{"compound": "O vacancy with 2 neighboring O replaced by 2 N, near the a-HfO2/a-SiO2 interface", "system": "in the amorphous HfO2, 1.2 Å away from interface 1", "method": "HISS", "remark": "one site in one model; a metastable level in HSE06; involves a charge at which two N have bonded as N2 or its anion; the defect moves or rebonds away from this site; includes a wider rearrangement of the stack; the same calculation in HSE06 missed its lab check", "thermodynamic transition level ε(+3/+2) relative to the valence band maximum of amorphous HfO2 [eV]": 3.13, "thermodynamic transition level ε(+2/+1) relative to the valence band maximum of amorphous HfO2 [eV]": 3.34}